Simulation summary

compound	symmetry	case	method	result
rhombohedral Ga$_{2}$B$_{2}$As$_{3}$Sb	R3m, No. 160	same cell size and shape as Ga$_{2}$B$_{2}$P$_{3}$Sb	HSEsol	computed E$_{g}$^dir 0.957 eV
hexagonal SnPtMg$_{2}$	P6$_{3}$/mmc, No. 194	-	HSE06	lowest q = 0 optical phonon frequency ν$_{opt}$ (minus sign if imaginary) 55.51 1/cm
GaGe3C3N	Pm	-	AFQMC	cohesion energy 5.211 eV per atom
tetragonal CuNi$_{2}$Hf$_{3}$	P4/mmm, No. 123	-	LAK	electronic DOS in a window of about ±0.2 eV centered on the Fermi energy 0.910 states/eV per atom